First-principles data

Calculations on Eu2(CN2)Cl2 (C2/m) (at 300 K) with DFT-r2SCAN yield a median mean free path of heat-carrying phonons of 31 nm, a median speed of heat-carrying phonons of 1.9 km s⁻¹ and a τ_median of heat-conducting phonons of 15 ps. With DFT-r2SCAN, we obtain for cadmoindite (CdIn2S4) (600 K) a median mean free path of heat-carrying phonons of 62 nm, a median speed of heat-carrying phonons of 2.6 km s⁻¹ and a τ_median of heat-conducting phonons of 29 ps. With r2SCAN+U, we obtain for MnO8P2Sn (P2_1/m, monoclinic) (300 K) a median mean free path of heat-carrying phonons of 46 nm, a median speed of heat-carrying phonons of 2.8 km s⁻¹ and a τ_median of heat-conducting phonons of 15 ps. Calculations on CuFeSe2 (P-42m, tetragonal) (300 K) with DFT-r2SCAN yield a median mean free path of heat-carrying phonons of 79 nm, a median speed of heat-carrying phonons of 1.9 km s⁻¹ and a τ_median of heat-conducting phonons of 40 ps. Calculations on AsBePSn (I2_12_12_1, orthorhombic) (300 K) with DFT-r2SCAN yield a median mean free path of heat-carrying phonons of 350 nm, a median speed of heat-carrying phonons of 2.7 km s⁻¹ and a τ_median of heat-conducting phonons of 110 ps. With r2SCAN+U, we obtain for AlCuFeO4 (P2_1, monoclinic) (300 K) a median mean free path of heat-carrying phonons of 81 nm, a median speed of heat-carrying phonons of 4.1 km s⁻¹ and a τ_median of heat-conducting phonons of 14 ps. Calculations on AgO6SbSr3 (R-3c, rhombohedral) (300 K) with DFT-r2SCAN yield a median mean free path of heat-carrying phonons of 14 nm, a median speed of heat-carrying phonons of 2.4 km s⁻¹ and a τ_median of heat-conducting phonons of 5.2 ps. Calculations on PtRb2Se2 (Immm, orthorhombic) (600 K) with r2SCAN+rVV10 yield a median mean free path of heat-carrying phonons of 8.9 nm, a median speed of heat-carrying phonons of 1.8 km s⁻¹ and a τ_median of heat-conducting phonons of 4.4 ps. Calculations on Gd2O6W (P2_12_12_1, orthorhombic) (600 K) with DFT-r2SCAN yield a median mean free path of heat-carrying phonons of 22 nm, a median speed of heat-carrying phonons of 2.4 km s⁻¹ and a τ_median of heat-conducting phonons of 8.2 ps. With DFT-r2SCAN, we obtain for N8O6P6Sr3 (P-3, trigonal) (300 K) a median mean free path of heat-carrying phonons of 12 nm, a median speed of heat-carrying phonons of 2.7 km s⁻¹ and a τ_median of heat-conducting phonons of 5.2 ps. With DFT-r2SCAN, we obtain for hexagonal B2V (600 K) a median mean free path of heat-carrying phonons of 99 nm, a median speed of heat-carrying phonons of 6.2 km s⁻¹ and a τ_median of heat-conducting phonons of 16 ps. With DFT-r2SCAN, we obtain for NdO12P4Rb (C2/c, monoclinic) (300 K) a median mean free path of heat-carrying phonons of 11 nm, a median speed of heat-carrying phonons of 2.2 km s⁻¹ and a τ_median of heat-conducting phonons of 4.6 ps. Calculations on RbPt(SO4)2 (P-1) (at 300 K) with DFT-r2SCAN yield a median mean free path of heat-carrying phonons of 6.1 nm, a median speed of heat-carrying phonons of 1.7 km s⁻¹ and a τ_median of heat-conducting phonons of 3.8 ps. With DFT-r2SCAN, we obtain for BeP2Sn (I-42d, tetragonal) (600 K) a median mean free path of heat-carrying phonons of 160 nm, a median speed of heat-carrying phonons of 3.0 km s⁻¹ and a τ_median of heat-conducting phonons of 56 ps. With DFT-r2SCAN, we obtain for Sr3TiGe2O9 (P-3m1) (at 600 K) a median mean free path of heat-carrying phonons of 5.2 nm, a median speed of heat-carrying phonons of 3.8 km s⁻¹ and a τ_median of heat-conducting phonons of 1.7 ps. Calculations on F6PdV (P-1, triclinic) (300 K) with r2SCAN+U yield a median mean free path of heat-carrying phonons of 26 nm, a median speed of heat-carrying phonons of 2.9 km s⁻¹ and a τ_median of heat-conducting phonons of 8.7 ps. With r2SCAN+rVV10, we obtain for AlPSe (C2/m, monoclinic) (600 K) a median mean free path of heat-carrying phonons of 21 nm, a median speed of heat-carrying phonons of 2.6 km s⁻¹ and a τ_median of heat-conducting phonons of 7.9 ps. With DFT-r2SCAN, we obtain for CrB-type YGe (Cmcm) (at 600 K) a median mean free path of heat-carrying phonons of 15 nm, a median speed of heat-carrying phonons of 2.5 km s⁻¹ and a τ_median of heat-conducting phonons of 5.9 ps. Calculations on monoclinic CuNb2O6 (P21/c) (at 600 K) with DFT-r2SCAN yield a median mean free path of heat-carrying phonons of 9.5 nm, a median speed of heat-carrying phonons of 2.7 km s⁻¹ and a τ_median of heat-conducting phonons of 3.4 ps. With r2SCAN+rVV10, we obtain for Ba4STe3 (Pmmm, orthorhombic) (300 K) a median mean free path of heat-carrying phonons of 14 nm, a median speed of heat-carrying phonons of 1.6 km s⁻¹ and a τ_median of heat-conducting phonons of 8.1 ps. Calculations on Co5Sb5V4 (I-4, tetragonal) (300 K) with DFT-r2SCAN yield a median mean free path of heat-carrying phonons of 120 nm, a median speed of heat-carrying phonons of 2.9 km s⁻¹ and a τ_median of heat-conducting phonons of 35 ps. With r2SCAN+rVV10, we obtain for Cl4Zr (P2/c, monoclinic) (300 K) a median mean free path of heat-carrying phonons of 8.1 nm, a median speed of heat-carrying phonons of 1.6 km s⁻¹ and a τ_median of heat-conducting phonons of 4.7 ps. Calculations on Br5La2 (P2_1/m, monoclinic) (600 K) with r2SCAN+rVV10 yield a median mean free path of heat-carrying phonons of 11 nm, a median speed of heat-carrying phonons of 1.6 km s⁻¹ and a τ_median of heat-conducting phonons of 6.1 ps. Calculations on Ge3Mo5 (I4/mcm, tetragonal) (300 K) with DFT-r2SCAN yield a median mean free path of heat-carrying phonons of 27 nm, a median speed of heat-carrying phonons of 2.9 km s⁻¹ and a τ_median of heat-conducting phonons of 8.8 ps.